[vdW-DF-C09] Al8NiTiPt2Co4 (Imm2, no. 44): V/N = 13.0 Å³/atom
[PET-MAD-S 1.6 (machine-learned potential)] ordered In0.75Ga0.25P (P1, no. 1): V/N = 24.3 Å³/atom
[r²SCAN] Sn2Si3Ge (Cm, no. 8): V/N = 24.9 Å³/atom
[LDA] SnHf3Ca4O12 (P-1, no. 2): V/N = 12.1 Å³/atom
[MACE-MPA-0 (machine-learned potential)] HfFe2O4 (Fd-3m, no. 227): V/N = 12.6 Å³/atom
[PBEsol] GaBP2 (P3m1, no. 156): V/N = 15.6 Å³/atom
[PBE] Pd2AsPBr2 (P21): V/N = 22.9 Å³/atom
[SevenNet-0 (machine-learned potential)] NaAgH2F4 (C2/m): V/N = 13.4 Å³/atom